Ge-Ge bond cleavage by F⁻ in the germanium cluster model Ge(GeH3)3-GeH3 in water, direct reaction in 1 M etchant without forming an adduct, 3 extra explicit solvent waters | PBE0-D3(BJ)/SMD//B3LYP-D4 (remark: this method missed its lab check) | Gibbs energy change ΔG for forming the prereaction complex from the separated reactants at 25 °C 33.1 kJ mol⁻¹ | ΔG(INT) relative to isolated reactants (bond cleaved, new group on central atom, T = 25 °C) 154.2 kJ mol⁻¹ | ΔG_TS2 (Ge-O bond forming + H transfer, T = 25 °C, relative to the free reactants) 178.3 kJ mol⁻¹ | free energy of the product complex with respect to the isolated reactants at 25 °C 105.5 kJ mol⁻¹
aqueous cleavage of the Ga-O bond of Ga(OH)2(H2O)-OSn(OH)3 (a cluster model of an oxide of In, Ga, Zn or Sn, such as IGZO or ITO) by HF2⁻, extra explicit waters: 3, etchant: 1 M, path: new group binds to the metal first | ωB97M-V/SMD//B3LYP-D4 (remark: this method missed its lab check; includes the metal's uptake of water; the metal may hold too few waters; forms with a further bridge, which can be much lower, were left out) | Gibbs energy change ΔG for forming the prereaction complex from the separated reactants at 25 °C -65.1 kJ mol⁻¹ | free energy of TS1 (Ga–F formation with H transfer) relative to the isolated reactants at 25 °C -57.5 kJ mol⁻¹ | ΔG(separated reactants → intermediate) at 25 °C, with the bond still intact and a new ligand other than water on the metal -80.9 kJ mol⁻¹ | relative free energy of TS2 at 25 °C (Ga-O cleavage, separated reactants taken as zero) -61.5 kJ mol⁻¹ | free energy of the product complex with respect to the isolated reactants at 25 °C -91.2 kJ mol⁻¹
the aqueous cleavage of the Ge-O bond of Ge(OH)3-OSi(OH)3 (a cluster model of SiGe's oxide) by HCl, 3 further explicit waters, etchant at 1 mol/L, its parts already together, associative path | ωB97M-V/SMD//B3LYP-D4 (remark: this method missed its lab check) | Gibbs energy change ΔG for forming the prereaction complex from the separated reactants at 25 °C 3.5 kJ mol⁻¹ | Gibbs free energy of the first transition state (Ge-Cl bond formation) relative to the separated reactants at 25 °C 12.4 kJ mol⁻¹ | G_rel of the 1st intermediate (adduct, T = 25 °C, referenced to separated reactants) 10.0 kJ mol⁻¹ | ΔG(separated reactants → TS2) at 25 °C (H transfer) 17.9 kJ mol⁻¹ | Gibbs free energy of the second intermediate (adduct) relative to the separated reactants at 25 °C 16.7 kJ mol⁻¹ | ΔG(TS3, Ge–O cleavage) vs. separated reactants at 25 °C 23.4 kJ mol⁻¹
H2SO4-assisted hydrolysis of the Si–N bond in the silicon nitride cluster model Si(OH)3-NH2 in aqueous solution, associative reaction path, 1 M etchant as a preformed complex, 3 added explicit waters | LC-ωPBE-D3(BJ)/SMD//B3LYP-D4 (remark: this method missed its lab check) | Gibbs energy change ΔG for forming the prereaction complex from the separated reactants at 25 °C -19.5 kJ mol⁻¹ | Gibbs free energy of the first transition state (Si-O bond formation) relative to the separated reactants at 25 °C -8.7 kJ mol⁻¹ | G_rel of the 1st intermediate (adduct, T = 25 °C, referenced to separated reactants) -31.7 kJ mol⁻¹ | ΔG(separated reactants → TS2) at 25 °C (H transfer) -23.6 kJ mol⁻¹ | Gibbs free energy of the second intermediate (adduct) relative to the separated reactants at 25 °C -21.5 kJ mol⁻¹ | free energy of the third transition state (Si-N bond breaking with hydrogen transfer) with respect to the isolated reactants at 25 °C -1.7 kJ mol⁻¹
acid hydrolysis of the Si-N bond in the silicon oxynitride cluster model Si(OSiH3)(NH2)2-NHSiH3 by aqueous H3O⁺, 3 additional explicit H₂O, etchant at 1 mol L⁻¹, associative reaction path | ωB97M-V/SMD//B3LYP-D4 (remark: this method missed its lab check) | Gibbs energy change ΔG for forming the prereaction complex from the separated reactants at 25 °C -6.3 kJ mol⁻¹ | Gibbs free energy of the first transition state (Si-O bond formation) relative to the separated reactants at 25 °C 7.4 kJ mol⁻¹ | G_rel of the 1st intermediate (adduct, T = 25 °C, referenced to separated reactants) -13.1 kJ mol⁻¹ | Gibbs free energy of the second intermediate (adduct) relative to the separated reactants at 25 °C 0.3 kJ mol⁻¹ | Int3 adduct free energy vs. free reactants (25 °C) -58.0 kJ mol⁻¹ | free energy ΔG at 25 °C of transition state 4 (formation of the Si-O bond) relative to the free reactants -22.6 kJ mol⁻¹
rupture of the Al–O linkage of Al(OH)2(H2O)-OAl(OH)2(H2O) (a molecular model of Al2O3) in water on attack by HO2⁻ (whose O–O linkage stays intact), extra explicit waters: 3, etchant: 1 M, path: new group binds to the metal first | PBE0-D3(BJ)/SMD//B3LYP-D4 (remark: this method missed its lab check; includes the metal's uptake of water; the metal may hold too few waters; forms with a further bridge, which can be much lower, were left out) | Gibbs energy change ΔG for forming the prereaction complex from the separated reactants at 25 °C -61.6 kJ mol⁻¹ | free-energy difference at 25 °C (first intermediate, with the bond intact and a non-water entering group attached to the metal, minus separated reactants) -24.8 kJ mol⁻¹ | Gibbs free energy change at 25 °C from the separated reactants to the second intermediate, with the bond intact and a new non-water ligand on the metal center -45.0 kJ mol⁻¹ | Gibbs free energy of TS3 (3 H transfers) relative to the separated reactants at 25 °C -26.1 kJ mol⁻¹ | free-energy change from the separated reactants to the third intermediate at 25 °C (scissile bond intact, incoming non-water group coordinated to the metal) -58.5 kJ mol⁻¹ | Gibbs free energy of the fourth transition state (Al-O bond cleavage) relative to the separated reactants at 25 °C -7.2 kJ mol⁻¹
Si-C cleavage by HF(aq) in Si(CH2SiH3)2(OH)-CH2SiH3 (cluster model for SiC or SiCO), 1 M etchant, +3 explicit H2O, dissociative route | PBE0-D3(BJ)/SMD//B3LYP-D4 (remark: this method missed its lab check) | Gibbs energy change ΔG for forming the prereaction complex from the separated reactants at 25 °C 14.5 kJ mol⁻¹ | relative Gibbs free energy of transition state 1 (H transfer, 25 °C, separated reactants = 0) 145.8 kJ mol⁻¹ | Gibbs energy at 25 °C of intermediate 1 (bond not yet cleaved) with respect to the infinitely separated reactants 141.2 kJ mol⁻¹ | Gibbs free energy of the second intermediate (bond cleaved, nothing in its place) relative to the separated reactants at 25 °C 114.4 kJ mol⁻¹ | free energy of the product complex with respect to the isolated reactants at 25 °C -79.4 kJ mol⁻¹
the aqueous cleavage of the Si-N bond of Si(NHSiH3)2(NH2)-NH2 (a cluster model of silicon nitride) by water, 3 further explicit waters, in pure water, associative path | LC-ωPBE-D3(BJ)/SMD//B3LYP-D4 (remark: this method missed its lab check) | Gibbs energy change ΔG for forming the prereaction complex from the separated reactants at 25 °C 14.3 kJ mol⁻¹ | Gibbs free energy of the first transition state (Si-O bond formation) relative to the separated reactants at 25 °C 76.8 kJ mol⁻¹ | ΔG_IM relative to the sum of the isolated reactants (adduct intermediate, T = 25 °C) -7.7 kJ mol⁻¹ | relative free energy of TS2 at 25 °C (Si-N cleavage, separated reactants taken as zero) -1.4 kJ mol⁻¹ | free energy of the product complex with respect to the isolated reactants at 25 °C -37.9 kJ mol⁻¹
the aqueous cleavage of the Si-N bond of Si(NH2)3-NHSiH3 (a cluster model of silicon nitride) by water (helped by H2SO4), 3 further explicit waters, etchant at 1 mol/L, its parts already together, associative path | ωB97M-V/C-PCM//B3LYP-D4 (remark: this method missed its lab check) | Gibbs energy change ΔG for forming the prereaction complex from the separated reactants at 25 °C -31.8 kJ mol⁻¹ | Gibbs free energy of the first transition state (Si-O bond formation) relative to the separated reactants at 25 °C -30.5 kJ mol⁻¹ | G_rel of the 1st intermediate (adduct, T = 25 °C, referenced to separated reactants) -57.8 kJ mol⁻¹ | Gibbs free energy of the second intermediate (adduct) relative to the separated reactants at 25 °C -89.2 kJ mol⁻¹ | ΔG(separated reactants → H-transfer TS3) at 25 °C -84.3 kJ mol⁻¹ | Int3 adduct free energy vs. free reactants (25 °C) -103.5 kJ mol⁻¹
aqueous cleavage of the B-O bond of [B(OH)F2-OSiH3]⁻ (a cluster model of borosilicate glass) by water, 3 further explicit waters, in pure water, dissociative path | LC-ωPBE-D3(BJ)/SMD//B3LYP-D4 (remark: this method missed its lab check) | Gibbs energy change ΔG for forming the prereaction complex from the separated reactants at 25 °C 16.6 kJ mol⁻¹ | intermediate-state free energy ΔG measured from the separate reactants at 25 °C (bond ruptured, nothing bound in its place) 95.1 kJ mol⁻¹ | free energy of the product complex with respect to the isolated reactants at 25 °C 27.1 kJ mol⁻¹
the aqueous cleavage of the Ge-O bond of GeCl3-OGeH3 (a cluster model of GeO2) by OH⁻, 3 further explicit waters, etchant at 1 mol/L, associative path | ωB97M-V/SMD//B3LYP-D4 (remark: this method missed its lab check) | Gibbs energy change ΔG for forming the prereaction complex from the separated reactants at 25 °C 36.9 kJ mol⁻¹ | free energy of TS1 (Ge–O formation with H transfer) relative to the isolated reactants at 25 °C 43.7 kJ mol⁻¹ | G_rel of the 1st intermediate (adduct, T = 25 °C, referenced to separated reactants) -65.0 kJ mol⁻¹ | free energy of the second transition state (formation of the Ge–O bond) relative to the isolated reactants at 25 °C -42.2 kJ mol⁻¹ | Gibbs free energy of the second intermediate (adduct) relative to the separated reactants at 25 °C -48.6 kJ mol⁻¹ | Gibbs free energy of TS3 (2 H transfers) relative to the separated reactants at 25 °C -16.3 kJ mol⁻¹
the aqueous cleavage of the Si-C bond of Si(CH3)2(OH)-CH3 (a cluster model of a low-k organosilicate) by HF, 3 further explicit waters, etchant at 1 mol/L, dissociative path | DLPNO-CCSD(T)/CBS//B3LYP-D4 plus ωB97M-V/SMD solvation (remark: this method missed its lab check) | Gibbs energy change ΔG for forming the prereaction complex from the separated reactants at 25 °C 24.5 kJ mol⁻¹ | Gibbs energy of the first transition state relative to the separated reactants (Si-C breaks and H transfer, 25 °C) 169.1 kJ/mol | intermediate-state free energy ΔG measured from the separate reactants at 25 °C (bond ruptured, nothing bound in its place) 124.0 kJ mol⁻¹ | free energy of the second transition state (formation of the Si–F bond) relative to the isolated reactants at 25 °C 151.0 kJ mol⁻¹ | free energy of the product complex with respect to the isolated reactants at 25 °C -102.2 kJ mol⁻¹
the aqueous cleavage of the Si-O bond of Si(OSi(OH)3)2F-OSi(OH)3 (a cluster model of SiO2) by F⁻, 3 further explicit waters, etchant at 1 mol/L, associative path | r²SCAN-D4/SMD//B3LYP-D4 (remark: this method missed its lab check) | Gibbs energy change ΔG for forming the prereaction complex from the separated reactants at 25 °C -30.1 kJ mol⁻¹ | ΔG_IM relative to the sum of the isolated reactants (adduct intermediate, T = 25 °C) 6.4 kJ mol⁻¹ | relative free energy of TS2 at 25 °C (Si-O cleavage, separated reactants taken as zero) 43.0 kJ mol⁻¹ | free energy of the product complex with respect to the isolated reactants at 25 °C 12.0 kJ mol⁻¹
combined attack of HF and H3O⁺ on a Ge(OH)3-OGeH3 cluster representing GeO2 with Ge–O bond rupture in aqueous medium, associative reaction path, 1 M etchant as a preformed complex, 3 added explicit waters | r²SCAN-D4/SMD//B3LYP-D4 (remark: this method missed its lab check) | Gibbs energy change ΔG for forming the prereaction complex from the separated reactants at 25 °C 15.6 kJ mol⁻¹ | ΔG(separated reactants → TS1) for Ge-F formation with 2 H transfers at 25 °C 31.0 kJ mol⁻¹ | G_rel of the 1st intermediate (adduct, T = 25 °C, referenced to separated reactants) 4.5 kJ mol⁻¹ | TS2 free energy vs. free reactants (2 H transfers, 25 °C) 8.2 kJ mol⁻¹ | Gibbs free energy of the second intermediate (adduct) relative to the separated reactants at 25 °C 0.3 kJ mol⁻¹ | ΔG(TS3, Ge–O cleavage) vs. separated reactants at 25 °C 25.7 kJ mol⁻¹
aqueous Si(OSiH3)2F-OSiH3 + HF2⁻ reaction (Si–O cleavage, SiO2 cluster model), 3 additional explicit H₂O, etchant at 1 mol L⁻¹, associative reaction path | DLPNO-CCSD(T)/CBS//B3LYP-D4 plus ωB97M-V/SMD solvation (remark: this method missed its lab check) | Gibbs energy change ΔG for forming the prereaction complex from the separated reactants at 25 °C 25.9 kJ mol⁻¹ | Gibbs free energy of the first transition state (Si-F bond formation) relative to the separated reactants at 25 °C 47.3 kJ mol⁻¹ | G_rel of the 1st intermediate (adduct, T = 25 °C, referenced to separated reactants) 21.2 kJ mol⁻¹ | G_rel of TS2 (Si–F forming, 3 × H transfer, 25 °C, zero at isolated reactants) 61.5 kJ mol⁻¹ | Gibbs free energy of the second intermediate (adduct) relative to the separated reactants at 25 °C 29.5 kJ mol⁻¹ | ΔG(TS3, Si–O cleavage) vs. separated reactants at 25 °C 28.9 kJ mol⁻¹
the aqueous cleavage of the Si-N bond of Si(NH2)3-N(CH3)SiH3 (a cluster model of SiCN) by H3PO4, 3 further explicit waters, etchant at 1 mol/L, associative path | PBE0-D3(BJ)/SMD//B3LYP-D4 (remark: this method missed its lab check) | Gibbs energy change ΔG for forming the prereaction complex from the separated reactants at 25 °C -24.7 kJ mol⁻¹ | free energy of TS1 (Si–O formation with H transfer) relative to the isolated reactants at 25 °C 4.4 kJ mol⁻¹ | G_rel of the 1st intermediate (adduct, T = 25 °C, referenced to separated reactants) -74.4 kJ mol⁻¹ | TS2 free energy vs. free reactants (2 H transfers, 25 °C) -32.0 kJ mol⁻¹ | Gibbs free energy of the second intermediate (adduct) relative to the separated reactants at 25 °C -41.5 kJ mol⁻¹ | Gibbs free energy of TS3 (2 H transfers) relative to the separated reactants at 25 °C -39.0 kJ mol⁻¹